Within r2SCAN+rVV10, one CO2 molecule in hydrogenated amorphous SiC with 42 atomic percent hydrogen (simulated as Si40C44H60) (at one cell's bottleneck, centred 1.45 Å from the nearest atom of the undisturbed glass, closest contact O to H 2.07 Å, at the transition state) (remark: the glass is a bond-switching model; for the intact gas, which may also react with the glass; the barrier is only a lower bound for its path) is found to have a 7th highest harmonic vibrational wavenumber of the guest in the rigid glass of 170 cm⁻¹ and a 8th highest harmonic vibrational wavenumber of the guest in the rigid glass of 120 cm⁻¹.
Within r2SCAN+rVV10, one Xe atom in CH2-bridged OSG (SiCOH) with CH2 at 25% of the bridging sites (modeled as Si32C16O48H32) (at one cell's lowest site, centred 2.97 Å from the nearest atom of the undisturbed glass, closest contact Xe to H 3.07 Å, at rest) (remark: the glass is a bond-switching model) is found to have a harmonic wavenumber ν̃ of the highest-frequency guest mode in a rigid glass matrix of 40 cm⁻¹, a 2nd highest harmonic frequency of the guest (host atoms fixed) of 30 cm⁻¹ and a guest harm. vib. freq. (3rd highest, glass fixed) of 20 cm⁻¹.
One HF molecule in amorphous silicon oxycarbide with 9% C and no H (modelled as Si42C10O64) (at one cell's lowest site, centred 2.62 Å from the nearest atom of the undisturbed glass, closest contact H to O 1.69 Å, at rest) was studied in r2SCAN+rVV10 (remark: the glass is a bond-switching model; for the intact gas, which may also react with the glass), where its harmonic wavenumber ν̃ of the highest-frequency guest mode in a rigid glass matrix equals 3430 cm⁻¹, its 2nd highest harmonic frequency of the guest (host atoms fixed) equals 810 cm⁻¹, its guest harm. vib. freq. (3rd highest, glass fixed) equals 680 cm⁻¹, its 4th highest harmonic vibrational wavenumber of the guest in the rigid glass equals 220 cm⁻¹, its 5th highest harmonic vibrational wavenumber of the guest in the rigid glass equals 170 cm⁻¹ and its 6th highest harmonic vibrational wavenumber of the guest in the rigid glass equals 110 cm⁻¹.
Within r2SCAN+rVV10, one N2 molecule in organosilicate glass (SiCOH) with one methyl group to each Si (modelled as Si22C22O33H66) (at one cell's bottleneck, centred 1.54 Å from the nearest atom of the undisturbed glass, closest contact N to H 2.46 Å, at the transition state) (remark: the glass is a bond-switching model; the gas only turns or shifts at the saddle; the top is approximate, as no saddle converged) is found to have a harmonic wavenumber ν̃ of the highest-frequency guest mode in a rigid glass matrix of 2490 cm⁻¹, a 2nd highest harmonic frequency of the guest (host atoms fixed) of 170 cm⁻¹, a guest harm. vib. freq. (3rd highest, glass fixed) of 160 cm⁻¹, a 4th highest harmonic vibrational wavenumber of the guest in the rigid glass of 110 cm⁻¹ and a 5th highest harmonic vibrational wavenumber of the guest in the rigid glass of 90 cm⁻¹.
One HCl molecule in amorphous phase of SiO2 (at one cell's bottleneck, in a ring of 7 Si and 7 O atoms, centred 2.22 Å from the nearest atom of the undisturbed glass, closest contact H to O 2.04 Å, at the transition state) was studied in r2SCAN+rVV10 (remark: a learned potential made the glass), where its harmonic wavenumber ν̃ of the highest-frequency guest mode in a rigid glass matrix equals 2970 cm⁻¹, its 2nd highest harmonic frequency of the guest (host atoms fixed) equals 610 cm⁻¹, its guest harm. vib. freq. (3rd highest, glass fixed) equals 340 cm⁻¹, its 4th highest harmonic vibrational wavenumber of the guest in the rigid glass equals 240 cm⁻¹ and its 5th highest harmonic vibrational wavenumber of the guest in the rigid glass equals 200 cm⁻¹.
One Ne atom in a-SiN:H with 20 at.% H (Si44N62H26 model) (at one cell's lowest site, centred 2.65 Å from the nearest atom of the undisturbed glass, closest contact Ne to H 2.65 Å, at rest) was studied in r2SCAN+rVV10 (remark: the glass is a bond-switching model), where its harmonic wavenumber ν̃ of the highest-frequency guest mode in a rigid glass matrix equals 70 cm⁻¹ and its 2nd highest harmonic frequency of the guest (host atoms fixed) equals 40 cm⁻¹.
One Ar atom in SiOCN (amorphous, 11 at% H, model formula Si40O40N18C10H14) (at one cell's lowest site, centred 2.72 Å from the nearest atom of the undisturbed glass, closest contact Ar to H 2.73 Å, at rest) was studied in r2SCAN+rVV10 (remark: the glass is a bond-switching model), where its harmonic wavenumber ν̃ of the highest-frequency guest mode in a rigid glass matrix equals 70 cm⁻¹ and its 2nd highest harmonic frequency of the guest (host atoms fixed) equals 40 cm⁻¹.
One Ar atom in hydrogenated amorphous silicon carbonitride (SiCN:H) with 39% H (modelled as Si36N22C28H54) (at one cell's bottleneck, in a ring of 12 Si, 5 C and 7 N atoms, centred 1.4 Å from the nearest atom of the undisturbed glass, closest contact Ar to H 2.29 Å, at the transition state) was studied in r2SCAN+rVV10 (remark: the glass is a bond-switching model), where its harmonic wavenumber ν̃ of the highest-frequency guest mode in a rigid glass matrix equals 230 cm⁻¹ and its 2nd highest harmonic frequency of the guest (host atoms fixed) equals 190 cm⁻¹.
Within r2SCAN+rVV10, one HCl molecule in borophosphosilicate glass (BPSG) with 3 B and 2 P atoms per 14 Si atoms (Si28B6P4O75 cell) (at one cell's lowest site, centred 2.84 Å from the nearest atom of the undisturbed glass, closest contact H to O 1.65 Å, at rest) (remark: the glass is a bond-switching model; for the intact gas, which may also react with the glass) is found to have a harmonic wavenumber ν̃ of the highest-frequency guest mode in a rigid glass matrix of 2300 cm⁻¹, a 2nd highest harmonic frequency of the guest (host atoms fixed) of 690 cm⁻¹, a guest harm. vib. freq. (3rd highest, glass fixed) of 580 cm⁻¹, a 4th highest harmonic vibrational wavenumber of the guest in the rigid glass of 150 cm⁻¹, a 5th highest harmonic vibrational wavenumber of the guest in the rigid glass of 80 cm⁻¹ and a 6th highest harmonic vibrational wavenumber of the guest in the rigid glass of 40 cm⁻¹.
One H2 molecule in OH-containing amorphous SiO2 (OH/Si molar ratio 1/6, cell composition Si36O75H6) (at one cell's lowest site, centred 2.91 Å from the nearest atom of the undisturbed glass, closest contact H to H 2.71 Å, at rest) was studied in r2SCAN+rVV10 (remark: the glass is a bond-switching model), where its harmonic wavenumber ν̃ of the highest-frequency guest mode in a rigid glass matrix equals 4350 cm⁻¹, its 2nd highest harmonic frequency of the guest (host atoms fixed) equals 240 cm⁻¹, its guest harm. vib. freq. (3rd highest, glass fixed) equals 190 cm⁻¹ and its 4th highest harmonic vibrational wavenumber of the guest in the rigid glass equals 170 cm⁻¹.
One NH3 molecule in fluorosilicate glass (SiOF) with 7% F (modelled as Si36F8O68) (at one cell's lowest site, centred 2.38 Å from the nearest atom of the undisturbed glass, closest contact N to Si 1.99 Å, at rest) was studied in r2SCAN+rVV10 (remark: the glass is a bond-switching model), where its 7th highest harmonic vibrational wavenumber of the guest in the rigid glass equals 810 cm⁻¹, its 8th highest harmonic vibrational wavenumber of the guest in the rigid glass equals 770 cm⁻¹, its 9th highest harmonic vibrational wavenumber of the guest in the rigid glass equals 410 cm⁻¹, its 10th highest harmonic vibrational wavenumber of the guest in the rigid glass equals 260 cm⁻¹, its 11th highest harmonic vibrational wavenumber of the guest in the rigid glass equals 230 cm⁻¹ and its 12th highest harmonic vibrational wavenumber of the guest in the rigid glass equals 210 cm⁻¹.
Within r2SCAN+rVV10, one Cl2 molecule in methylated silica glass (SiCOH) with three Si atoms for every two methyl groups (simulation cell Si27C18O45H54) (at one cell's lowest site, centred 2.41 Å from the nearest atom of the undisturbed glass, closest contact Cl to H 2.86 Å, at rest) (remark: the glass is a bond-switching model; for the intact gas, which may also react with the glass) is found to have a harmonic wavenumber ν̃ of the highest-frequency guest mode in a rigid glass matrix of 550 cm⁻¹, a 2nd highest harmonic frequency of the guest (host atoms fixed) of 90 cm⁻¹, a guest harm. vib. freq. (3rd highest, glass fixed) of 80 cm⁻¹, a 4th highest harmonic vibrational wavenumber of the guest in the rigid glass of 70 cm⁻¹, a 5th highest harmonic vibrational wavenumber of the guest in the rigid glass of 60 cm⁻¹ and a 6th highest harmonic vibrational wavenumber of the guest in the rigid glass of 40 cm⁻¹.
One Kr atom in amorphous AlN (at one cell's bottleneck, centred 0.98 Å from the nearest atom of the undisturbed glass, closest contact Kr to Al 2.46 Å, at the transition state) was studied in r2SCAN+rVV10 (remark: a learned potential made the glass; bonds of the glass change; a lower path may be missing), where its harmonic wavenumber ν̃ of the highest-frequency guest mode in a rigid glass matrix equals 240 cm⁻¹ and its 2nd highest harmonic frequency of the guest (host atoms fixed) equals 140 cm⁻¹.
Within r2SCAN+rVV10, one Ar atom in amorphous HfSiO4 (at one cell's lowest site, centred 3.23 Å from the nearest atom of the undisturbed glass, closest contact Ar to O 3.27 Å, at rest) (remark: a learned potential made the glass) is found to have a harmonic wavenumber ν̃ of the highest-frequency guest mode in a rigid glass matrix of 80 cm⁻¹, a 2nd highest harmonic frequency of the guest (host atoms fixed) of 50 cm⁻¹ and a guest harm. vib. freq. (3rd highest, glass fixed) of 30 cm⁻¹.
One CH4 molecule in SiBCN (amorphous, 8 at% H, model formula Si28B24N54C8H10) (at one cell's lowest site, centred 2.42 Å from the nearest atom of the undisturbed glass, closest contact H to H 2.20 Å, at rest) was studied in r2SCAN+rVV10 (remark: the glass is a bond-switching model; for the intact gas, which may also react with the glass), where its harmonic wavenumber ν̃ of the highest-frequency guest mode in a rigid glass matrix equals 3120 cm⁻¹, its 2nd highest harmonic frequency of the guest (host atoms fixed) equals 3110 cm⁻¹, its guest harm. vib. freq. (3rd highest, glass fixed) equals 3100 cm⁻¹, its 4th highest harmonic vibrational wavenumber of the guest in the rigid glass equals 2980 cm⁻¹, its 5th highest harmonic vibrational wavenumber of the guest in the rigid glass equals 1540 cm⁻¹ and its 6th highest harmonic vibrational wavenumber of the guest in the rigid glass equals 1540 cm⁻¹.
Within r2SCAN+rVV10, one N2 molecule in amorphous phase of HfO2 (at one cell's lowest site, centred 2.47 Å from the nearest atom of the undisturbed glass, closest contact N to O 2.50 Å, at rest) (remark: a learned potential made the glass; for the intact gas, which may also react with the glass) is found to have a harmonic wavenumber ν̃ of the highest-frequency guest mode in a rigid glass matrix of 2460 cm⁻¹, a 2nd highest harmonic frequency of the guest (host atoms fixed) of 330 cm⁻¹, a guest harm. vib. freq. (3rd highest, glass fixed) of 290 cm⁻¹, a 4th highest harmonic vibrational wavenumber of the guest in the rigid glass of 260 cm⁻¹, a 5th highest harmonic vibrational wavenumber of the guest in the rigid glass of 210 cm⁻¹ and a 6th highest harmonic vibrational wavenumber of the guest in the rigid glass of 150 cm⁻¹.